First-principles data

MnFe2Ni9 (space group P-3m1), +3% biaxial strain in the (0001) plane | PBEsol | lattice parameter a 5.090 Å | c-axis lattice parameter 5.956 Å | ρ_calc 8.634 g/cm^3 | average nearest-neighbour interatomic distance 2.460 Å | minimum first-shell distance around Ni 2.454 Å | longest Ni–neighbour distance in the first coordination sphere 2.566 Å
tetragonal IrCo₄Si₁₀ (space group I4/mmm) | MACE-MPA-0 (machine-learned potential) | Voigt–Reuss–Hill shear modulus 57.22 GPa | VRH Young's modulus 155.2 GPa | second-order elastic constant C11 279.6 GPa | second-order elastic constant C12 92.39 GPa | second-order elastic constant C13 163.4 GPa | second-order elastic constant C33 229.0 GPa
monoclinic MgZnBi₄O₁₂ (space group Pm), +0.8% biaxial strain in the (001) plane | HSE03 | calculated band gap 0.80 eV
monoclinic TiMo₂SnSe₈ (space group C2/m), -3% uniaxial strain along [001] | PBEsol | longest Sn–neighbour distance in the first coordination sphere 2.737 Å | strain averaged over the two transverse directions 0.685 %
orthorhombic SnGeN₂ (space group Ima2), -0.75% biaxial strain in the (001) plane | LDA | orientationally averaged effective hole mass (harmonic average) 0.616 m0
trigonal WZrS₃Se (space group P3m1), at 2 GPa | rev-vdW-DF2 | lattice parameter a 3.440 Å | c-axis lattice parameter 11.64 Å | ρ_calc 6.269 g/cm^3 | average nearest-neighbour interatomic distance 2.506 Å | minimum first-shell distance around W 2.440 Å | longest W–neighbour distance in the first coordination sphere 2.582 Å
trigonal Cd₃S₂Se (space group P3m1), -1% biaxial strain in the (0001) plane | PBE (remark: without LO-TO splitting) | highest optical phonon frequency at Γ 281 cm^-1
WSeTe, sheet, +2.4% biaxial strain in its plane | HSE06@PBE | VBM depth below vacuum 5.05 eV
trigonal HgZn₃Se₂Te₂ (space group P3m1) | PBEsol+D3(BJ) (remark: without LO-TO splitting) | highest optical phonon frequency at Γ 235 cm^-1
orthorhombic tantala (Ta₂O₅) (space group Cmmm), +3% uniaxial strain along [100] | r2SCAN (remark: doubtful) | me* 0.43 m0
orthorhombic Ag₃Ga₅ (space group Amm2) | PBEsol (remark: doubtful) | electronic density of states near the Fermi level (within about 0.2 eV) 0.301 states/eV per atom
orthorhombic Hf₂CSi (space group Pmc2₁) | PET-OMAD-S (machine-learned potential) | volume 13.9 Å³ per atom
orthorhombic CsMnGeO₄ (space group Pna2₁) | r2SCAN | magnetization M 0.57 μ_B/atom
1T-palladium diselenide (space group P-3m1) | rev-vdW-DF2 | electronic density of states near the Fermi level (within about 0.2 eV) 0.425 states/eV per atom | Fermi velocity averaged over the Fermi surface 5.207 10⁵ m/s | ΔE relative to the pyrite structure -32.28 meV per atom
monoclinic InGaPAs (space group Cm) | PET-OMat-S (machine-learned potential) | volume 25.0 Å³ per atom
trigonal Si₃C₂Ge (space group P3m1) | PBE | volume 13.2 Å³ per atom